A surface O atom (bonded to Si, and to V of the adsorbate; 0.4 Å below the adsorbate-free surface's top heavy atom) beside the adsorbed product of the step O-VCl3* + H2O + H2O → O-VCl2(OH)* + HCl + H2O (earlier: VCl4 binds at O-H and loses Cl as HCl) on α-cristobalite SiO2(101) with 4.9 single silanols per nm² (coverage 0.61 per nm²) was studied in r2SCAN+rVV10 (remark: the product may have lower forms), where its length of the O–Si bond equals 1.65 Å and its bond length between surface O and adsorbate V equals 1.73 Å.